DFT results

HSE06@PBE predicts that GeO8Si3 [Cmmm, orthorhombic] has a computed direct band gap of 5.556 eV. SevenNet-0 (machine-learned potential) gives CdNaSb [Pnma, orthorhombic] ((100)-plane biaxial strain: -2.4%) a strain-induced change in total energy of 4.638 meV per atom and a mean biaxial stress (tension positive) of -1.133 GPa.